Simulation summary

With rev-vdW-DF2, we obtain for NbScBa2O6 [Pmm2, No. 25] ((010)-plane biaxial strain: +2.4%) (remark: doubtful) an electron band mass of 1.09 mₑ. Calculations on a 2D sheet of Mo3S4Te2 (-1.6% uniaxial strain along the shortest lattice vector) with PBE0@PBE yield a computed lowest direct band-gap energy E_dir of 2.857 eV. With PBEsol, we obtain for a 2D sheet of MoSeTe (in-plane strain: +1.2%, biaxial) a mean nearest-neighbour distance of 2.594 Å, a thickness excluding van der Waals radii of 3.443 Å, a d_min(Se–first shell) of 2.540 Å and a d_max from Se to its first coordination shell of 2.540 Å. With PBE, we obtain for GeSnO4 [Cmmm, No. 65] (remark: doubtful) a static dielectric constant ε_0 of 15.